tetragonal Ag1 Ca2 [I4/mmm], Li dopant on an Ag site (Li_Ag), 1/9 substitution
functional: r²SCAN
length of lattice vector a: 3.731 Å
cell length c: 13.43 Å
⟨dNN⟩ (dopant site, 8-fold coordination): 3.281 Å
change in cell volume per atom: 1.255 %

orthorhombic Ge2 Ir1 Ni3 [Pmc21], Al dopant on a Ge site (Al_Ge) (next to 4 Ir and 5 Ni), 1/8 substitution
functional: r²SCAN
length of lattice vector a: 3.795 Å
lattice parameter b: 7.240 Å
cell length c: 5.384 Å
⟨dNN⟩ (dopant site, 9-fold coordination): 2.488 Å
change in cell volume per atom: -0.465 %

MgLaAgSi2 [I-4m2]
functional: r²SCAN
length of lattice vector a: 4.312 Å
cell length c: 10.98 Å
theoretical density: 5.323 g/cm3
average nearest-neighbour interatomic distance: 2.663 Å
separation of the closest pair of atoms: 2.360 Å

tetragonal Co1 Ir1 La1 Si2 [I-4m2], Zn dopant on a Co site (Zn_Co), 1/5 substitution
functional: r²SCAN
length of lattice vector a: 4.066 Å
cell length c: 10.35 Å
⟨dNN⟩ (dopant site, 4-fold coordination): 2.482 Å
change in cell volume per atom: 1.092 %

LaAlO3 [I4/mcm], Ba substituting for La, 12.5% Ba
functional: GGA-PBEsol
length of lattice vector a: 5.354 Å
cell length c: 7.592 Å
⟨dNN⟩ (dopant site, 12-fold coordination): 2.751 Å
change in cell volume per atom: 0.891 %

monoclinic As1 S2 [P21], Zn dopant on an As site (Zn_As) (site 3 of 4), 1/8 substitution
functional: r²SCAN+D3(BJ)
length of lattice vector a: 7.097 Å
lattice parameter b: 10.16 Å
cell length c: 7.870 Å
⟨dNN⟩ (dopant site, 3-fold coordination): 2.330 Å
change in cell volume per atom: 0.535 %

rhombohedral Sb4 Te3 [R-3m], Cr dopant on a Sb site (Cr_Sb) (3-fold site), 1/16 substitution
functional: r²SCAN
length of lattice vector a: 4.323 Å
cell length c: 41.74 Å
⟨dNN⟩ (dopant site, 3-fold coordination): 2.878 Å
change in cell volume per atom: -3.536 %

trigonal La5 Sn6 Zn6 Zr1 [P-31m], middle one of the dopant pairs
functional: r²SCAN
length of lattice vector a: 7.848 Å
cell length c: 17.00 Å
minimum Zr–Zr separation: 4.531 Å